Computed values

FePdPt6 (P4/mmm) by r²SCAN -> C11 321 GPa, C12 211 GPa, C13 206 GPa, C33 332 GPa, C44 102 GPa, C66 112 GPa
AlIn5Mg6 (Immm, orthorhombic) by r²SCAN -> C44 17.0 GPa, C55 23.2 GPa, C66 17.9 GPa
Al2ZnIr2NiTi3 (Amm2, orthorhombic) by r²SCAN -> C11 272 GPa, C12 121 GPa, C13 118 GPa, C22 290 GPa, C23 149 GPa, C33 296 GPa
InCuGd (P-62m, hexagonal) by r²SCAN -> C11 135 GPa, C12 42.5 GPa, C13 65.1 GPa, C33 107 GPa, C44 59.9 GPa
Dy2OS2 (P21/c, monoclinic) by r²SCAN -> C44 52.8 GPa, C55 40.8 GPa, C66 60.2 GPa, C15 -12.8 GPa, C25 -2.2 GPa, C35 -6.8 GPa
Ta2TiB4 (Immm, orthorhombic) by r²SCAN -> C44 258 GPa, C55 238 GPa, C66 271 GPa
Pd8BaP4 (I4/m, tetragonal) by r²SCAN -> C16 0.8 GPa
MoTi5N6 (C2/m, monoclinic) by r²SCAN -> C46 46.9 GPa
Pd4Sr3Si2 (C2/m, monoclinic) by r²SCAN -> C11 81.3 GPa, C12 42.0 GPa, C13 43.9 GPa, C22 90.7 GPa, C23 51.4 GPa, C33 89.8 GPa
InAgP2O7 (P21/c, monoclinic) by r²SCAN -> C44 59.8 GPa, C55 27.3 GPa, C66 37.6 GPa, C15 -0.7 GPa, C25 -9.8 GPa, C35 -0.7 GPa
Eu5Pt2 (C2/c) by r²SCAN -> C44 22.6 GPa, C55 21.6 GPa, C66 9.8 GPa, C15 0.9 GPa, C25 -1.2 GPa, C35 -0.4 GPa
TiVF6 (Fm-3m) by r2SCAN+U -> C11 244 GPa, C12 16.2 GPa, C44 19.0 GPa